{"compound": "perovskite SrHfO3 with 1 Bi for Sr and 1 K for Sr in 8 formula units", "system": "lowest arrangement found, stress-free, space group Pm, pseudocubic axes a ≤ b ≤ c", "method": "DFT (LDA)", "remark": "not checked against measurements; includes local shifts around the defects", "mean polar displacement of Hf along a [Å]": 0.000, "mean polar displacement of Hf along b [Å]": 0.006, "mean polar displacement of Hf along c [Å]": 0.020}